Computed values

Within rev-vdW-DF2//r2SCAN+rVV10, Bi(OtBu)3 adsorbed on α-cristobalite SiO2(101) with 4.9 single silanols per nm² (coverage 0.61 per nm², intact) (remark: the same calculation in r2SCAN+rVV10 missed its lab check) is found to have an adsorption energy (negative if bound) of -1.48 eV.
The band of the antisymmetric C-H stretch of CH3 bonded to N (the lower in wavenumber of 2 such; 4 modes per cell) at the reacting site after the step O-H* + Hf(NEtMe)4 → O-Hf(NEtMe)3* + HNEtMe on OH/H-terminated Si(100)-(2×1) (one of each per dimer, all OH on the same side of the dimer row) (1.2 nm² cell) was studied in PBEsol (remark: not checked against measurements; the product may have lower forms), where its infrared intensity (per cell, field normal to the surface) equals 15 km/mol.
Within HSE06, a Hf atom (bonded to 7 O at 2.02 to 2.47 Å; 6.1 Å into the amorphous HfO2 from the interface) in a stack of HfO2-covered, gallium-terminated GaAs(001) (remark: one small model of the interface) is found to have an intrinsic-atomic-orbital (IAO) charge of Hf (ground state) of 1.58 e.
Within PBEsol, Hf0.5Zr0.5O2 (Pca2₁) doped with Ti at 6.25% of the cation sublattice ((001) film at +2% biaxial strain, one quasi-random Hf15Zr15Ti2O64 cell, uniform polarization reversal with the polar and spacer layers swapping roles) (remark: not checked against measurements) is found to have a switching barrier of 6.7 meV per formula unit, an energy of the reversed state relative to the start, with the dopants left in place of -0.4 meV per formula unit and a spontaneous polarization (half the charge switched along c) of 43.7 μC/cm².